{"formula": "Ca3MoO6", "sg": "R-3", "case": "V substituting for Mo (site 2 of 2), 1 in 4", "xc": "r²SCAN", "ΔE_sub [eV]": 1.6}
{"formula": "Au3Cu4", "sg": "No. 69", "xc": "EAM (force field)", "average volume per atom [Å^3/atom]": 14}